First-principles data

[r²SCAN+D3(BJ)] AuTeH (P-1), Bi substituting for Te, 1 in 12: substitutional energy = 0.61 eV
[GGA-PBEsol] Sn2TiO4 (P4_2/mbc), Lu replacing Ti, substituted fraction x = 1/4: substitutional energy = 0.41 eV
[HSE] Ruddlesden-Popper Ba2SnO4 (I4/mmm), C replacing O (next to 1 Sn), substituted fraction x = 1/20: substitutional energy = 7.81 eV
[LDA] ordered In0.5Ga0.5Se0.125Te0.875 (Pm), Al replacing Ga (site 2 of 4), substituted fraction x = 1/8 (remark: doubtful: it includes the strain energy of another functional's geometry): substitutional energy = -0.13 eV
[optPBE-vdW] CaCo2BP (I4mm), Fe replacing Co, substituted fraction x = 1/10 (remark: doubtful: it includes the strain energy of another functional's geometry): substitutional energy = 0.08 eV
[BLYP] Y3Sc2In2N7 (R3m), La substituting for Y (site 1 of 3), 1 in 9 (remark: doubtful: it includes the strain energy of another functional's geometry): substitutional energy = 1.40 eV
[r²SCAN] Sr3SiO5 (P4/ncc), Ir replacing Sr (6-fold site), substituted fraction x = 1/12: substitutional energy = 7.73 eV
[PET-OMat-S (machine-learned potential)] CaYNi4Si4 (Cmmm), Au replacing Ni, substituted fraction x = 1/12: substitutional energy = 0.72 eV